DFT results

Formula  Symmetry  System  Functional  Remark  Result
hexagonal AlB2  No. 191  +2% uniaxial strain along [1-100]  PET-OMat-S (machine-learned potential)  -  energy relative to the unstrained cell 5.392 meV/atom; uniaxial stress, positive in tension 9.985 GPa
LiLa2NbO6  P21/c  +1% uniaxial strain along [001]  DFT (r2SCAN)  -  energy relative to the unstrained cell 0.543 meV/atom; uniaxial stress, positive in tension 1.405 GPa
monoclinic Ga3Al5As8  No. 8  +2.25% uniaxial strain along [001], other dimensions held  GFN1-xTB (tight binding)  -  energy relative to the unstrained cell 3.670 meV/atom; uniaxial stress, positive in tension 2.265 GPa
hexagonal NaBeAs  No. 194  +2% biaxial strain in the (10-10) plane, other dimensions held  DFT (LDA)  -  energy relative to the unstrained cell 5.332 meV/atom; mean in-plane stress, positive in tension 2.309 GPa
tetragonal Mn2AgAl3  No. 123  -4.5% uniaxial strain along [001]  PET-OMat-S (machine-learned potential)  -  energy relative to the unstrained cell 6.606 meV/atom; uniaxial stress, positive in tension -2.827 GPa
rhombohedral Pb4STe3  No. 166  -3% biaxial strain in the (0001) plane  DFT-PBEsol  -  energy relative to the unstrained cell 12.25 meV/atom; mean in-plane stress, positive in tension -2.128 GPa
tetragonal Au3Mg4  No. 139  +3.6% biaxial strain in the (110) plane  PET-OMat-S (machine-learned potential)  -  energy relative to the unstrained cell 18.41 meV/atom; mean in-plane stress, positive in tension 3.973 GPa
Ru2Al3  I4/mmm  -1.5% biaxial strain in the (001) plane  PET-OMAD-S (machine-learned potential)  -  energy relative to the unstrained cell 5.969 meV/atom; mean in-plane stress, positive in tension -4.795 GPa
orthorhombic Ti3TaCo4Al4  No. 25  +1% biaxial strain in the (001) plane  PET-OMat-S (machine-learned potential)  -  energy relative to the unstrained cell 1.368 meV/atom; mean in-plane stress, positive in tension 1.633 GPa
rhombohedral V7Cr6  No. 166  +4.5% biaxial strain in the (0001) plane, other dimensions held  DFT-PBEsol  -  energy relative to the unstrained cell 72.32 meV/atom; mean in-plane stress, positive in tension 19.08 GPa
monoclinic MnNi2  No. 11  -1.5% uniaxial strain along [100]  SevenNet-0 (machine-learned potential)  -  energy relative to the unstrained cell 0.985 meV/atom; uniaxial stress, positive in tension -1.902 GPa
In5P2As3  I-4m2  +1.6% biaxial strain in the (110) plane, other dimensions held  GFN1-xTB (tight binding)  -  energy relative to the unstrained cell 5.209 meV/atom; mean in-plane stress, positive in tension 1.848 GPa
hexagonal W3Co2Al3  No. 189  +2.4% biaxial strain in the (11-20) plane, other dimensions held  MACE-MPA-0 (machine-learned potential)  -  energy relative to the unstrained cell 21.39 meV/atom; mean in-plane stress, positive in tension 9.411 GPa
tetragonal RuO2  No. 136  +0.5% biaxial strain in the (110) plane  GFN1-xTB (tight binding)  -  energy relative to the unstrained cell 0.544 meV/atom; mean in-plane stress, positive in tension 1.626 GPa
monoclinic Fe2Pt5Ni3  No. 12  +2% uniaxial strain along [010], other dimensions held  MACE-MPA-0 (machine-learned potential)  -  energy relative to the unstrained cell 4.428 meV/atom; uniaxial stress, positive in tension 5.078 GPa
monoclinic Sr2SnO4  No. 14  +0.8% uniaxial strain along [010]  DFT-PBEsol  -  energy relative to the unstrained cell 0.342 meV/atom; uniaxial stress, positive in tension 0.974 GPa
orthorhombic TiTa2Ge6  No. 21  +1.6% uniaxial strain along [001]  DFT-PBEsol  doubtful  energy relative to the unstrained cell 4.138 meV/atom
monoclinic PtPdSi2  No. 11  -3% biaxial strain in the (100) plane, other dimensions held  MACE-MPA-0 (machine-learned potential)  -  energy relative to the unstrained cell 37.22 meV/atom; mean in-plane stress, positive in tension -14.90 GPa
monoclinic Na2VS2F  No. 12  +2.25% shear strain between [010] and [100]  hybrid DFT (HSE06)  -  energy relative to the unstrained cell 1.001 meV/atom; shear stress 0.866 GPa
hexagonal BP  No. 194  +0.75% biaxial strain in the (0001) plane  GFN1-xTB (tight binding)  -  energy relative to the unstrained cell 3.110 meV/atom; mean in-plane stress, positive in tension 3.823 GPa
Ru4IrCo  P3m1  -2.4% uniaxial strain along [11-20]  PET-OMat-S (machine-learned potential)  -  energy relative to the unstrained cell 11.04 meV/atom; uniaxial stress, positive in tension -11.38 GPa
hexagonal Ti3Al  No. 194  -0.5% biaxial strain in the (11-20) plane  hybrid DFT (HSE06)  -  energy relative to the unstrained cell 0.586 meV/atom; mean in-plane stress, positive in tension -1.110 GPa
tetragonal Pb3CdSSe3  No. 99  -0.5% biaxial strain in the (001) plane  DFT (r2SCAN)  -  energy relative to the unstrained cell 0.703 meV/atom; mean in-plane stress, positive in tension -0.719 GPa
monoclinic Ca5Pt4  No. 12  +2.25% biaxial strain in the (001) plane, other dimensions held  DFT-PBEsol  -  energy relative to the unstrained cell 9.606 meV/atom; mean in-plane stress, positive in tension 2.881 GPa
FeCuGa2  P4/mmm  +2.4% uniaxial strain along [001]  SevenNet-0 (machine-learned potential)  -  energy relative to the unstrained cell 1.031 meV/atom; uniaxial stress, positive in tension 1.094 GPa
InGa2Al3N6  P3m1  -1.5% biaxial strain in the (0001) plane  SevenNet-0 (machine-learned potential)  -  energy relative to the unstrained cell 6.318 meV/atom; mean in-plane stress, positive in tension -5.828 GPa
tetragonal Ni2AuCuIn8  No. 89  +0.75% shear strain between [001] and [110]  PET-MAD-S 1.6 (machine-learned potential)  -  energy relative to the unstrained cell 0.046 meV/atom; shear stress 0.091 GPa
monoclinic S  No. 14  +1% biaxial strain in the (010) plane  PET-OMAD-S+D3(BJ) (machine-learned potential)  doubtful: it relaxed to a cell whose proportions differ from the given one's by over 8%  energy relative to the unstrained cell 0.345 meV/atom; mean in-plane stress, positive in tension 0.270 GPa
orthorhombic Co2Pt  No. 63  -2.4% uniaxial strain along [100]  DFT (LDA)  -  energy relative to the unstrained cell 5.570 meV/atom; uniaxial stress, positive in tension -6.405 GPa
B2 CoGa  No. 221  +0.75% biaxial strain in the (111) plane  PET-OMat-S (machine-learned potential)  -  energy relative to the unstrained cell 1.392 meV/atom; mean in-plane stress, positive in tension 2.460 GPa
orthorhombic In5N2Sb3  No. 44  -0.8% uniaxial strain along [010]  PET-OMAD-S (machine-learned potential)  -  energy relative to the unstrained cell 0.330 meV/atom; uniaxial stress, positive in tension -0.549 GPa
CuAu-ordered CuInS2  -  +1.6% biaxial strain in the (001) plane, other dimensions held  rMS-RPBEl  -  energy relative to the unstrained cell 3.609 meV/atom; mean in-plane stress, positive in tension 2.258 GPa